Simulation summary

At the DFT-LDA level, InCuAg₂ in Pmmm shows a density of states within about 0.2 eV of the Fermi energy of 0.287 states/eV per atom and an average Fermi velocity of 11.55 10⁵ m/s.

At the SCAN level, Ga₂NAs in P3m1 (+1% biaxial strain in the (0001) plane) shows a density of states within about 0.2 eV of the Fermi energy of 0.113 states/eV per atom, an E_strain of 2.001 meV atom⁻¹ and a ⟨σ∥⟩ (tension positive) of 1.493 GPa.

At the PBEsol+SOC level, HoCo3B2 in P6/mmm (+1.5% uniaxial strain along [11-20]) (remark: doubtful: the cells may be in different spin or electronic states, so their differences needn't come from the stated change) shows a density of states within about 0.2 eV of the Fermi energy of 1.221 states/eV per atom and a magnitude of the largest atomic orbital magnetic moment of 3.197 Bohr magnetons.

At the DFT (PBEsol) level, Ti₂Hf₂CN₃ in Pmmm shows a density of states within about 0.2 eV of the Fermi energy of 0.339 states/eV per atom, an isotropic shear modulus μ (Hill approximation) of 190.5 GPa, a Young's modulus E in the Hill approximation of 466.1 GPa, a Poisson's ratio (Hill) of 0.224, a polycrystalline P-wave velocity of 7.344 km/s and a vt (polycrystal) of 4.383 km/s.

According to r2SCAN meta-GGA, Au₂Y in I4/mmm has a density of states within about 0.2 eV of the Fermi energy of 0.347 states/eV per atom, an average Fermi velocity of 6.879 10⁵ m/s, a ħω_p (directional average) of 4.910 eV, an unscreened plasma energy in the basal plane of 4.809 eV, a Drude plasma frequency for light polarized along c of 5.107 eV and a directionally averaged resistivity–mean free path product of 15.87 10⁻¹⁶ Ω m².

At the DFT (PBEsol) level, SnZn₄SSe₄ in R3m shows a density of states within about 0.2 eV of the Fermi energy of 0.118 states/eV per atom.

According to DFT-LDA, Mo₂WTaN₄ in P3̄m1 (at 12 GPa) has a density of states within about 0.2 eV of the Fermi energy of 0.314 states/eV per atom.

According to r2SCAN+rVV10, Au₂NiSc₃ in P4/mmm (on the lattice of Sc3NiZn2) has a density of states within about 0.2 eV of the Fermi energy of 0.653 states/eV per atom.